First-principles data

[RPBE] single Ir adatom on Ir(111) with 1.5% in-plane biaxial compression (remark: the same calculation in r2SCAN+rVV10 missed its lab check on metal adatoms): energy of adsorption from the free atom (negative for stable adsorption) = -4.601 eV
[RPBE] silver adatom on palladium (100) (remark: the same calculation in r2SCAN+rVV10 missed its lab check on metal adatoms; the slab's magnetism may be an artefact): energy of adsorption from the free atom (negative for stable adsorption) = -2.138 eV
[r2SCAN+rVV10] silicon adatom on copper (100) (remark: not checked against measurements): energy of adsorption from the free atom (negative for stable adsorption) = -4.959 eV
[r2SCAN+rVV10] isolated Co adatom on the bare GaAs(110) surface (remark: this method missed its lab check on metal adatoms; it lies within the top layers, so is no ordinary adatom): energy of adsorption from the free atom (negative for stable adsorption) = -3.065 eV